DFT results

crystal	space group	case	expt.	theory	result
tetragonal HI2K3	P4/mmm	at the lattice parameters of Rb3HI2	-	PBE+D3(BJ)	lowest optical phonon at the zone centre (negative if imaginary) -114.0 cm⁻¹
monoclinic As2Ga4InP3	Cm	-	-	GFN1-xTB (tight binding)	lowest optical phonon at the zone centre (negative if imaginary) 54.38 cm⁻¹
tetragonal Al3AsSb2	I-4m2	-	-	PET-MAD-S 1.6 (machine-learned potential)	lowest optical phonon at the zone centre (negative if imaginary) 65.64 cm⁻¹
tetragonal CdMg2O4Zn	P4mm	-	-	SevenNet-l3i5 (machine-learned potential)	lowest optical phonon at the zone centre (negative if imaginary) 83.28 cm⁻¹
t-O2Zr	-	-1.5% isotropic strain within the (100) plane	O2Zr (tetragonal, P42/nmc): refractive index = 2.05 (film, visible region, approximate); unstrained O2Zr (tetragonal, P42/nmc): electronic permittivity = 4.9 (orientation average)	GGA-PBE	lowest optical phonon at the zone centre (negative if imaginary) 40.84 cm⁻¹; mean electronic relative permittivity 5.523; long-wavelength refractive index (mean over directions) 2.350
Mg5Zn2O7	R-3m	-	-	SevenNet-l3i5 (machine-learned potential)	lowest optical phonon at the zone centre (negative if imaginary) 71.42 cm⁻¹
cubic HfTa2	Fd-3m	-	-	MACE-MPA-0 (machine-learned potential)	lowest optical phonon at the zone centre (negative if imaginary) 61.76 cm⁻¹
YTaO4	P-4m2	-	-	GGA-PBEsol	lowest optical phonon at the zone centre (negative if imaginary) -163.2 cm⁻¹; mean electronic relative permittivity 5.921; long-wavelength refractive index (mean over directions) 2.433; birefringence (extraordinary less ordinary index) -0.264